| compound | space group | theory | remark | ΔHf [eV atom⁻¹] |
|---|---|---|---|---|
| rhombohedral HfAl2N2 | R-3m, no. 166 | DFT-LDA | doubtful: it includes the strain energy of another functional's geometry | -1.29 |
| hexagonal Ga3Pt2Y | P6/mmm, no. 191 | r2SCAN meta-GGA | - | -0.87 |
| HfTaNbAu | F-43m | SevenNet-l3i5 (machine-learned potential) | - | -0.04 |
| Cs2KAlCl6 | Fm-3m | MS2 | doubtful: it includes the strain energy of another functional's geometry | -2.02 |